DFT results

Within PBEsol+SOC, Ba2TiRuO6 (Fm-3m) is found to have a net magnetization of 0.2 Bohr magnetons per atom.
the (11-20) NiPt surface (P3m1) (d_slab = 4.0 Å) was studied in PBEsol, where its net magnetization equals 0.7 Bohr magnetons per atom.
the (1 1 0) RhPdNiAl surface (F-43m) (d_slab = 8.4 Å) was studied in HSE06, where its net magnetization equals 0.4 Bohr magnetons per atom.
A sheet of CrPO5 (P4/n) (2 layers) was studied in r²SCAN+rVV10, where its net magnetization equals 0.1 Bohr magnetons per atom.
Mo2W2ReS9Te (Cm) was studied in HSE06+D3(BJ), where its net magnetization equals 0.1 Bohr magnetons per atom.
Within r²SCAN, the (0 0 1) Co2SnGe surface (P2_1/c) (d_slab = 5.4 Å) is found to have a net magnetization of 0.8 Bohr magnetons per atom.
Within r²SCAN, Co6Pt2Ni (C2/m) is found to have a net magnetization of 1.4 Bohr magnetons per atom.
Within PBEsol, Ce2TeSeF2 (P4mm) is found to have a net magnetization of 0.3 Bohr magnetons per atom.
Within PBEsol, the (1 1 0) VCr2Mn surface (F-43m) (d_slab = 6.0 Å) (remark: doubtful) is found to have a net magnetization of 0.1 Bohr magnetons per atom.
Within SOGGA, the (1 0 0) TmCo2Ge2 surface (I4/mmm) (d_slab = 3.9 Å) is found to have a net magnetization of 0.5 Bohr magnetons per atom.
Within HSE06, MnFeSi2 (P2_1) is found to have a net magnetization of 1.0 Bohr magnetons per atom.
Within PBEsol, a (110)-cut slab of ErZn (approximately 7 Å thick, with La on the outermost Er sites) is found to have a net magnetization of 0.4 Bohr magnetons per atom.
A 2D form of VSn2S2Se4 (Cm) (2-layer-thick film) was studied in LDA, where its net magnetization equals 0.1 Bohr magnetons per atom.
Co5Cu (Pm) was studied in PBEsol (remark: doubtful: it relaxed to a cell whose proportions differ from the given one's by over 8%), where its net magnetization equals 1.3 Bohr magnetons per atom.
Within PBEsol, the (101) surface of SrCo2Sb2 (I4/mmm) (12.0 Å film) is found to have a net magnetization of 0.2 Bohr magnetons per atom.
Within LDA, MnCo5 (P4/mmm) (remark: doubtful) is found to have a net magnetization of 0.8 Bohr magnetons per atom.
Within OFR2, CrNi2Rh (P4/mmm) is found to have a net magnetization of 0.4 Bohr magnetons per atom.
The (1 0 0) facet of potassium manganese trichloride (KMnCl3) (P4/mbm) (d_slab = 3.4 Å) was studied in HSE03 (remark: not the ground state), where its net magnetization equals 1.0 Bohr magnetons per atom.
The (11-20) surface of LiTbSe2 (R-3m) (4.0 Å film) was studied in r²SCAN, where its net magnetization equals 1.5 Bohr magnetons per atom.
Within r²SCAN+rVV10, a sheet of FePd2O6 (P-31m) (3 layers) (remark: doubtful) is found to have a net magnetization of 0.4 Bohr magnetons per atom.
full-Heusler TiMn2Al was studied in r²SCAN-L (remark: doubtful), where its net magnetization equals 0.7 Bohr magnetons per atom.
Within HSE06, the (1 0 0) LaMn2GeSi surface (I4mm) (d_slab = 8.0 Å) is found to have a net magnetization of 1.4 Bohr magnetons per atom.
Within r²SCAN, MnPtPdNi5 (P4/mmm) is found to have a net magnetization of 1.0 Bohr magnetons per atom.
Within HISS, a (100) film of FeSb2O6 (about 9 Å thick, with S for the outermost O) (remark: doubtful: the run may have ended in a false, metastable or unconverged electronic or spin state) is found to have a net magnetization of 0.4 Bohr magnetons per atom.
the (1 0 0) TiAgIn surface (C2/m) (d_slab = 14.3 Å) was studied in HSE12, where its net magnetization equals 0.5 Bohr magnetons per atom.
Within PBEsol, RhPtNiGa (F-43m) is found to have a net magnetization of 0.2 Bohr magnetons per atom.
A 2D form of Hf2VS4Se2 (C2/m) (1-layer) was studied in r²SCAN+rVV10, where its net magnetization equals 0.1 Bohr magnetons per atom.
Within r²SCAN+rVV10, TaMnNiRh5 (Pmmm) is found to have a net magnetization of 0.5 Bohr magnetons per atom.
The (110) surface of TaCoAl2 (P4/mmm) (8.0 Å film) was studied in LDA, where its net magnetization equals 0.1 Bohr magnetons per atom.
Within PBEsol, the (1 1 0) TiMnAl2 surface (P4/mmm) (d_slab = 3.9 Å) is found to have a net magnetization of 0.8 Bohr magnetons per atom.
The (001) surface of NaMoF6 (Fm-3m) (8.4 Å film) was studied in r²SCAN+rVV10, where its net magnetization equals 0.1 Bohr magnetons per atom.
La2ZnVO6 (R-3) was studied in HSE06, where its net magnetization equals 0.1 Bohr magnetons per atom.